{"compound": "an isolated pair of neutral Rh and Cd atoms", "system": "lowest electronic state found, relative to the separate atoms", "method": "scalar-relativistic r²SCAN", "remark": "not checked against measurements", "potential energy of interaction with the atoms 2.4 Å apart [eV]": -0.727}
{"compound": "beta-Si3N4", "system": "interstitial Zn, q = +2, defect density 1×10²⁰ cm⁻³, RTA at 300 K, without phonon-carrier scattering", "method": "HSE06 (partly with r²SCAN force constants) + T-matrix and Boltzmann transport", "remark": "the same calculation in r2SCAN missed its lab check on dopants that give free carriers; the defect's scattering is probably a little low; this method makes the pure crystal's conductivity far too high; rough, as an atom is too loosely held to be harmonic", "cut-off frequency below which phonon modes account for 50% of the lattice heat conduction [THz]": 4.9, "phonon MFP Λ at κ_cum/κ_L = 50% [nm]": 160}